Within DFT-r2SCAN, Cr5Al2CN2 (R-3m, rhombohedral) (opposite spins on successive (11-20) layers) is found to have a cell volume per atom of 11.0 Å^3/atom.

Within DFT-PBEsol, GdOH (R-3m, rhombohedral) is found to have a cell volume per atom of 13.0 Å^3/atom.

the Pt-Mn compound Pt3Mn4 (R3, rhombohedral) (under 15 GPa) was studied in DFT-HSE06 (remark: not the ground state; doubtful), where its cell volume per atom equals 14.4 Å^3/atom.

titanium iridium germanide (TiIr4Ge3) (I4/mmm, tetragonal) was studied in BEEF-vdW, where its cell volume per atom equals 15.1 Å^3/atom.